Calculated properties

MEAM (force field) predicts that intermetallic VPd5 (#65) (remark: without LO-TO splitting) has a highest zone-center phonon frequency of 249 cm⁻¹.
PBEsol predicts that intermetallic Zr3Ti2Ag (#123) (remark: without LO-TO splitting) has a highest zone-center phonon frequency of 231 cm⁻¹.
PBEsol predicts that the cobalt silicide Co8Si (#139) (remark: without LO-TO splitting) has a highest zone-center phonon frequency of 306 cm⁻¹.
PBEsol gives K2Hg2AsSb (P3m1) (remark: without LO-TO splitting) a highest zone-center phonon frequency of 163 cm⁻¹.
PBEsol gives intermetallic Ru5Co3 (#156) (remark: without LO-TO splitting) a highest zone-center phonon frequency of 296 cm⁻¹.
SevenNet-l3i5 (machine-learned potential) gives intermetallic CaNiAl (#57) (remark: without LO-TO splitting) a highest zone-center phonon frequency of 339 cm⁻¹.
PBEsol gives intermetallic Y2CoZn (#225) (remark: without LO-TO splitting) a highest zone-center phonon frequency of 178 cm⁻¹.
PBEsol predicts that intermetallic ZrRuCoGa (#216) (remark: without LO-TO splitting) has a highest zone-center phonon frequency of 228 cm⁻¹.
PBEsol gives the indium gallium aluminum selenide InGa2AlSe6 (#15) (remark: without LO-TO splitting) a highest zone-center phonon frequency of 305 cm⁻¹.
MACE-MPA-0 (machine-learned potential) gives Ag2Zn2TeO6 (#12) (remark: without LO-TO splitting) a highest zone-center phonon frequency of 621 cm⁻¹.
MACE-MPA-0 (machine-learned potential) predicts that intermetallic PtAuAg2 (#25) (remark: without LO-TO splitting) has a highest zone-center phonon frequency of 153 cm⁻¹.
PBEsol predicts that intermetallic WCo2Pt (#119) (remark: without LO-TO splitting) has a highest zone-center phonon frequency of 240 cm⁻¹.
PBEsol gives intermetallic Sc2HfZn6 (#191) (remark: without LO-TO splitting) a highest zone-center phonon frequency of 235 cm⁻¹.
PBEsol predicts that intermetallic Y3Ag2In (#123) (remark: without LO-TO splitting) has a highest zone-center phonon frequency of 154 cm⁻¹.
PBEsol gives the manganese iron germanide MnFe6Ge6 (#191) (remark: without LO-TO splitting) a highest zone-center phonon frequency of 370 cm⁻¹.
EAM (force field) gives CoPt2Pd (P4/mmm) (remark: without LO-TO splitting) a highest zone-center phonon frequency of 242 cm⁻¹.
PET-OMat-S (machine-learned potential) predicts that intermetallic Fe4Rh5Cu (#123) (remark: without LO-TO splitting) has a highest zone-center phonon frequency of 242 cm⁻¹.
EAM (force field) predicts that intermetallic Fe5Co4Pd (#83) (remark: without LO-TO splitting) has a highest zone-center phonon frequency of 294 cm⁻¹.
EAM (force field) predicts that intermetallic Fe3Co2Pd (#123) (remark: doubtful: it relaxed to a cell whose proportions differ from the given one's by over 8%; without LO-TO splitting) has a highest zone-center phonon frequency of 280 cm⁻¹.
r²SCAN predicts that IrBi2 (C2/m) (remark: without LO-TO splitting) has a highest zone-center phonon frequency of 170 cm⁻¹.
PET-OMat-S (machine-learned potential) predicts that ScRu2CoGa4 (R-3m) (remark: without LO-TO splitting) has a highest zone-center phonon frequency of 283 cm⁻¹.
PBEsol gives Ag3ZnIn3 (P63/mmc) (remark: without LO-TO splitting) a highest zone-center phonon frequency of 185 cm⁻¹.
PBEsol gives the silver tin telluride Ag2SnTe3 (#36) (remark: without LO-TO splitting) a highest zone-center phonon frequency of 188 cm⁻¹.
PBEsol gives CaZrP2 (R3m) (remark: without LO-TO splitting) a highest zone-center phonon frequency of 330 cm⁻¹.